Calculations on NaPtInPb [F-43m] with PET-OMat-S (machine-learned potential) yield an E_f of -0.2 eV/atom. With PBE, we obtain for Li2CdSb [Fm-3m] (remark: doubtful: it includes the strain energy of another functional's geometry) an E_f of -0.4 eV/atom.